crystal & symmetry & case & method & remark & result \\
\hline
cubic Al & Fm-3m, No. 225 & vacancy-mediated ruthenium diffusion, substitutional on the Al site, paired with V_Al & r²SCAN & not checked against measurements & activation energy for migration in three dimensions 2.12 eV; E_saddle,max (solute hops) − E_min (solute–vacancy pair) 2.12 eV; vacancy–solute binding energy, positive for attraction -0.01 eV \\
Nb4N3 & I4/mmm & Ga migration by the interstitial mechanism & RPBE on r²SCAN geometries & not checked against measurements & migration barrier within the (001) plane 3.41 eV; upper bound on the barrier to 3D long-range migration, Em 4.54 eV; solution energy at the highest saddle point, relative to bulk Ga 7.21 eV \\
diffusion of the interstitial N in bulk tetragonal MoSi2 & - & - & RPBE+D4 & the same calculation in r2SCAN missed its lab check & migration energy barrier 1.21 eV \\
3C-SiC & F-43m & As migration by the vacancy mechanism, path: the lowest for long-range travel, on Si's site, paired with a vacancy of Si, charge 0 & GGA-PBEsol & not checked against measurements & Em 5.10 eV \\
diffusion of the pair of substitutional P and a vacancy on Ni sites along the Σ3 (112)[1-10] symmetric tilt grain boundary in CsCl-type NiAl & - & - & r²SCAN & not checked against measurements; a path might leave an antisite behind; may depend on the cell's width; a lower path may exist & migration barrier along [1-10] 2.77 eV; lowest activation energy for migration along the boundary minus that in the bulk 0.78 eV; migration barrier in the easiest direction minus the bulk's, plus the segregation energy -0.44 eV \\
diffusion of the interstitial O in bulk θ-CuAl2 & - & - & r²SCAN+rVV10 & the same calculation in r2SCAN missed its lab check & migration energy barrier 1.38 eV \\
Nb2N & P-31m & Ga migration by the interstitial mechanism & optB86b-vdW on r²SCAN geometries & not checked against measurements & migration barrier within the (001) plane 1.60 eV; activation energy for migration in three dimensions 3.11 eV; solution energy at the highest saddle point, relative to bulk Ga 5.97 eV; relative energy of the true interstitial configuration, referenced to the most stable configuration with the atom on a host site 0.40 eV; direct interstitial hopping barrier (no intermediate substitutional configuration) 1.20 eV \\
diffusion of the interstitial B along the Σ5 (310)[001] symmetric tilt grain boundary in fluorite NiSi2 & - & - & GGA-PBEsol & not checked against measurements; a path might leave an antisite behind & migration barrier along [1-30] 1.88 eV \\
cubic CTi & Fm-3m, No. 225 & vacancy-mediated iron diffusion, substitutional on the C site, paired with V_C & RPBE on r²SCAN geometries & not checked against measurements; a lower path may be missing; activation energies built on it missed their lab check & activation energy for migration in three dimensions 1.80 eV; E_saddle,max (solute hops) − E_min (solute–vacancy pair) 1.80 eV \\
RuSi & Pm-3m & Li migration by the vacancy mechanism, on Si's site, paired with a vacancy of Si & optB86b-vdW on r²SCAN geometries & not checked against measurements; activation energies built on it missed their lab check & activation energy for migration in three dimensions 2.17 eV; E_saddle,max (solute hops) − E_min (solute–vacancy pair) 2.17 eV \\
α-quartz GeO2 & - & migration of the tin interstitial, path: the lowest for long-range travel along one line, charge +2 & HSE & not checked against measurements & Em 0.22 eV; ΔVm (> 0 if the migration barrier rises under compression) -0.7 Å^3; slope of migration energy vs. tensile biaxial strain in the (001) plane 0 meV/%; minimum strain derivative of the migration barrier over orientations, uniaxial stress along [100] (tensile strain positive) -66 meV/%; highest change in migration barrier per unit tensile strain over all orientations, uniaxial stress along [100] 33 meV/% \\
zircon-type HfO4Si & - & migration of the ruthenium interstitial, path: the lowest for long-range travel along one line, charge +2 & r²SCAN & a change of spin could lower the barrier; a doubtful electronic state; not checked against measurements & Em 2.12 eV; ΔVm (> 0 if the migration barrier rises under compression) 6.4 Å^3 \\
trigonal Al3Ni2 & P-3m1, No. 164 & vacancy-mediated nickel self-diffusion, host-atom diffusion & RPBE on r²SCAN geometries & not checked against measurements; the whole cell distorts, so it may depend on the cell's size; activation energies built on it missed their lab check & migration barrier within the (001) plane 2.26 eV; upper bound on the barrier to 3D long-range migration, Em 2.45 eV \\
HfN & Fm-3m & Mg migration by the interstitial mechanism & r²SCAN & not checked against measurements & activation energy for migration in three dimensions 1.81 eV; solution energy at the highest saddle point, relative to bulk Mg 11.55 eV \\
hexagonal Si3Ti5 & P6_3/mcm, No. 193 & migration of the chromium interstitial & optB86b-vdW on r²SCAN geometries & not checked against measurements; too small to resolve in some methods & migration energy along [001] 0.08 eV; activation energy for migration in three dimensions 2.10 eV \\
hexagonal CMo & P-6m2, No. 187 & vacancy-mediated silver diffusion, substitutional on the C site, paired with V_C & RPBE on r²SCAN geometries & not checked against measurements; an upper bound; activation energies built on it missed their lab check & migration barrier within the (001) plane 2.64 eV; upper bound on the barrier to 3D long-range migration, Em 4.11 eV; E_saddle,max (solute hops) − E_min (solute–vacancy pair) 1.46 eV \\